r2SCAN+rVV10 predicts that a C atom (in C4F5; bonded to 2 F and C, and to Ga of the surface) of reacted hexafluorobutadiene (split into F (on Ga) and C4F5 (on Ga and O)) on pristine β-Ga₂O₃(010) (adsorbed at an areal density of 0.73/nm²) (remark: the surface is metastable, as it has a lower form; other products may be lower) has a shortest bond length C-F of 1.36 Å, a longest bond length C-F of 1.39 Å, a bond length C-C of 1.57 Å, a bond length C-Ga (to the surface) of 2.05 Å and a height above the adsorbate-free surface's top heavy atom of 1.5 Å.